Simulation summary

When WMn₄Ge₄ [I4/m] is calculated with DFT (r2SCAN), the volume is 16 Å³/atom.

We ran DFT (PBEsol) on a (101)-oriented surface of C49-titanium disilicide and found that its work function is 4.2 eV. Experiment gives TiSi2 (Fddd) a work function of 3.95 eV.